Computed values

According to DFT-LDA, CuAu-I ordered GaInAs2 [P-4m2, #115] (under 4.5 GPa pressure) has a lowest zone-centre optic mode frequency (negative when imaginary) of 43.50 1/cm.
At the MACE-MPA-0 (machine-learned potential) level, orthorhombic nickel niobium silicide (NiNbSi2) [Pmmm, #47] (remark: doubtful: it relaxed to a cell whose proportions differ from the given one's by over 8%) shows a volume per atom of 13.3 Å³ per atom.
At the PET-OMat-S (machine-learned potential) level, hexagonal MgGeN2 [P-6m2, #187] shows an E_f of -0.18 eV per atom.
At the DFT (PBE) level, wurtzite AlSb (remark: doubtful) shows a static relative permittivity of 13.1. Experimentally, AlSb (F-43m) has a static permittivity of 11.21 (300 K, from infrared measurement).
According to PET-OMAD-S+D3(BJ) (machine-learned potential), trigonal In4Te2SeS [P3m1, #156] (P3m1 atomic arrangement with 12% mixed pairs) has an E_f of -0.33 eV per atom.
According to HSE06 hybrid DFT, trigonal Pb2SbCl [P3m1, #156] has a computed VBM–CBM gap of 0.62 eV.
According to DFT (PBE), cubic magnesium titanium oxide (MgTi2O4) [Fd-3m, #227] has a computed VBM–CBM gap of 0.00 eV.
At the DFT (PBE) level, tetragonal molybdenum tungsten sulfide (MoWS6) [P4mm, #99] (remark: doubtful) shows a near-Fermi-level density of states (DOS, window half-width ≈ 0.2 eV) of 0.255 states/eV per atom.
According to DFT (PBEsol), Ca2SbI [P3m1] has a computed minimum direct band gap of 1.869 eV.
At the DFT-LDA level, an atomically thin sheet of NbTaSe2S2I4 (uniaxially strained in-plane by +1.5%, normal to a shortest lattice vector) shows a CBM depth below vacuum of 3.96 eV.
According to DFT-LDA, trigonal tin zinc oxide (SnZn3O4) [P3m1, #156] has a computed minimum direct band gap of 0.660 eV.
According to DFT (PBE), tetragonal lead manganese mercury oxide (Pb2MnHgO4) [P4/mmm, #123] (under 5 GPa pressure) has a relative change in volume ΔV/V_0 of -12.36 %.
According to SevenNet-0 (machine-learned potential), In2Ga3AlAs6 [P3m1] has a volume per atom of 25.7 Å³ per atom.
According to rev-vdW-DF2, AlTiGeN [P-6m2] (at 1.5 GPa) has a unit-cell parameter a of 3.067 Å, a lattice constant c of 15.60 Å, a mass per unit volume of 4.220 g/cc and an average nearest-neighbor distance ⟨d_NN⟩ of 2.353 Å.
At the PW91 level, Ba2ZrPbO6 [P4/mmm] (-1.5% uniaxial strain along [001]) shows a volume per atom of 15.8 Å³ per atom.
At the MACE-MPA-0 (machine-learned potential) level, rhombohedral strontium hafnium oxide (SrHfO2) [R3m, #160] shows a B_0 of 71 GPa.
At the DFT (PBEsol) level, monoclinic lithium niobium oxide (LiNbO3) [C2/m, #12] (+1% equibiaxial strain in (001)) (remark: doubtful) shows an electron band mass of 3.32 mₑ.
According to DFT (PBE), monoclinic scandium aluminum nitride (Sc5AlN6) [C2/m, #12] (-0.5% strain applied along the [100] axis) has a longest N bond length in the first coordination shell of 2.266 Å and an average transverse strain of 0.092 %.
At the r2SCAN meta-GGA level, orthorhombic lithium tantalum niobium oxide (Li2TaNbO6) [Amm2, #38] (+4.5% equibiaxial strain in (100)) shows a computed VBM–CBM gap of 3.90 eV.
At the DFT (PBEsol) level, hexagonal SiO2 [P6_222, #180] (+1.5% equibiaxial strain in (0001)) shows an electron band mass of 0.52 mₑ. In experiments on SiO2 (amorphous), the electron mass is 0.5 m_e (film, tunnelling effective mass, thermally grown thin oxide, Fowler-Nordheim tunnelling).
At the CHGNet 0.3.0 (machine-learned potential) level, tetragonal Mn-Co-Pd-Ni compound MnCoPd3Ni3 [P-4m2, #115] (-2% equibiaxial strain in (001)) shows a strain-induced change in total energy of 4.241 meV/atom and an average in-plane normal stress (+ tensile, − compressive) of -2.602 GPa.
According to vdW-DF-cx, cubic CsPbCl3 [Pm-3m] has an electron band mass of 0.26 mₑ.
At the DFT (PBE) level, trigonal Pb3SnC2Ge2 [P3m1, #156] shows a near-Fermi-level density of states (DOS, window half-width ≈ 0.2 eV) of 0.353 states/eV per atom.
According to PBE+D3(BJ), hexagonal GaBNSb [P-6m2, #187] has an E_f of 0.68 eV per atom.
According to PBE+D3(BJ), monoclinic AlB5N3Sb3 [C2, #5] has a volume per atom of 18.3 Å³ per atom.
At the DFT (PBE) level, trigonal beryllium zinc oxide (BeZnO2) [P3m1, #156] (-1% strain applied along the [1-100] axis) shows a static relative permittivity of 10.2.
According to GW (G0W0 from PBE), cubic calcium titanium oxide (CaTiO3) [Pm-3m, #221] (constrained to the PbTiO3 lattice) has a computed VBM–CBM gap of 3.09 eV. Experiment gives unstrained CaTiO3 (Pnma) a band gap of 3.6 eV (approximate).
At the optB88-vdW level, ZrSSe [P-3m1] shows a computed minimum direct band gap of 1.207 eV.
At the r2SCAN meta-GGA level, orthorhombic nickel chromium oxide (NiCrO4) [Cmcm, #63] (+1% strain along [100], no Poisson relaxation) shows an average nearest-neighbor distance ⟨d_NN⟩ of 1.715 Å, a minimum first-shell coordination distance d_min of Ni of 1.976 Å and a longest Ni bond length in the first coordination shell of 2.044 Å.
At the DFT (PBE) level, tetragonal zinc hafnium zirconium oxide (Zn2HfZrO6) [P4/mmm, #123] shows a mass per unit volume of 5.956 g/cc, an average nearest-neighbor distance ⟨d_NN⟩ of 2.190 Å, a unit-cell parameter a of 4.098 Å, a lattice constant c of 8.242 Å and an average distance from the Zn site to its 12 nearest neighbors of 2.907 Å.
According to DFT (PBE), SiGe3O8 [Immm] (-3% biaxial strain in the (001) plane) has a unit-cell parameter a of 5.538 Å, a unit cell dimension b of 6.057 Å, a lattice constant c of 6.324 Å, a mass per unit volume of 5.854 g/cc, an average nearest-neighbor distance ⟨d_NN⟩ of 1.806 Å and a minimum first-shell coordination distance d_min of O of 1.781 Å.
At the DFT (PBE) level, TiInN2 [C2/m] (+1% uniaxial strain along [010]) shows a near-Fermi-level density of states (DOS, window half-width ≈ 0.2 eV) of 0.428 states/eV per atom, a strain-induced change in total energy of 1.059 meV/atom and a tension-positive uniaxial stress of 3.007 GPa.